Calculations on CH3NCH2CHN(CH2)CH3 adsorbed on Co/Si-terminated CoSi(100) with RPBE//rev-vdW-DF2 (remark: the same calculation in rev-vdW-DF2 missed its lab check) yield a formation energy (against CH4(g), NH3(g) and H2(g)) of 6.97 eV.

Calculations on V_O near the a-Al$_2$O$_3$/a-InGaZn$_4$O$_7$ interface (site with 1 Ga and 3 Zn neighbors in amorphous InGaZn$_4$O$_7$, 5.0 Å away from interface 1, electron chemical potential at the a-InGaZn$_4$O$_7$ VBM, with respect to O$_2$ molecules) with HISS (remark: one site in one model; includes a wider rearrangement of the stack; not checked against measurements) yield a formation energy (charge +1) of 1.54 eV and a formation energy (charge 0) of 3.26 eV.

With r2SCAN+rVV10//rev-vdW-DF2, we obtain for Mo(OH) adsorbed on Si-terminated hexagonal MoSi2(10-11) (remark: the same calculation in rev-vdW-DF2 missed its lab check) a formation energy (against Mo(s), H2O(g) and H2(g)) of -0.63 eV.

With DD-PBE0, we obtain for self-trapped holes (a peroxide at charge +2) in amorphous In-Ga oxide (In:Ga = 1:1) (on atoms within a few Å of an O site at the top of the valence band, originally bonded to Ga at 1.88 Å, In at 2.06 Å, In at 2.08 Å, Fermi level at the conduction band minimum, against the perfect film) (remark: a learned potential made the glass; not checked against measurements, and a related check on crystals missed; a single hole may be bound too weakly; one site in one model) a formation energy (charge +1) of 2.16 eV.